First-principles data

Crystal, Symmetry, System, Method, Remark, Result
Ti2GeN, "R-3m, No. 166", "(11-20) slab, 9.0 Å film", r2SCAN, -, calculated electronic band gap 0.00 eV
ScGa2AlO6, "C2/c, No. 15", "(001) slab, 10.3 Å film", BEEF-vdW, -, electron affinity χ 4.18 eV
Cu2HgSiS4, Pmn21, "Mo substituting for Hg, 1 in 4", HSE06, -, calculated largest eigenvalue gap in the neighborhood of the Fermi level 0.832 eV; calculated ε(lowest unoccupied) − ε(highest occupied) 0.832 eV; M_tot per cell 2 Bohr magnetons; maximum local spin moment 1.345 Bohr magnetons
CsAgCdTe2, "I-4m2, No. 119", "(100) slab, 9.1 Å film", PBEsol, -, electron affinity χ 3.10 eV
NbMoN, "P4/nmm, No. 129", -, PET-OMAD-S (machine-learned potential), -, ΔE_f -0.90 eV per atom
Si5Ge4Sn, Cm, "neutral Ge vacancy (next to 1 Ge, 2 Si and 1 Sn), 30-atom cell", r2SCAN, -, average displacement of first-nearest-neighbor atoms away from the defect site -0.496 angstrom; maximum atomic displacement in the host lattice 1.952 angstrom
CoRh2Se2S2, "Imma, No. 74", -, SevenNet-0 (machine-learned potential), doubtful: the cell and its end members may not have kept one structure, energy relative to the composition-weighted average of CoRh2S4 and CoRh2Se4 in their Fd-3m forms 8.858 meV/atom
Al4TiGeO10, "Amm2, No. 38", "neutral vacancy on the Al sublattice (site 2 of 2), 48-atom cell", r2SCAN+D3(BJ), -, M_tot per cell 3 Bohr magnetons; maximum local spin moment 0.696 Bohr magnetons
TlHfS2F, P21/m, "(010) surface, 3.6 Å film", r2SCAN+SOC, doubtful: it includes the strain energy of another functional's geometry, surface formation energy 0.37 J/m^2
Rh2Pt, Pnma, "neutral Rh-on-Pt antisite, 24-atom cell, Rh-rich", BLYP, doubtful: it includes the strain energy of another functional's geometry, formation energy E_f -0.02 eV
PdAuAg4, "C2/m, No. 12", "(100) slab, 12.8 Å film", r2SCAN, -, average DOS within approximately ±0.2 eV of the Fermi level 0.285 states/eV per atom
TaWN, "P3m1, No. 156", -, PET-OMAD-S (machine-learned potential), -, bulk elastic modulus 302 GPa
PtAg3, "Pm-3m, No. 221", "Ir on the Pt site, 1 in 8", r2SCAN, -, average DOS within approximately ±0.4 eV of the Fermi level 0.382 states/eV per atom
Rh6CoPt2, -, "(100) film, about 11 Å thick (on the ordered crystal's own axes), with Cu for the outermost Rh", r2SCAN, doubtful, work function φ 4.68 eV
Po3Bi2, "R-3m, No. 166", "sheet, 1 layer", rev-vdW-DF2, -, directional harmonic mean hole mass ⟨1/m_h*⟩⁻¹ 0.198 mₑ
SrCaF2, "R-3m, No. 166", -, r2SCAN+SOC, doubtful: it includes the strain energy of another functional's geometry, ΔE_f -3.11 eV per atom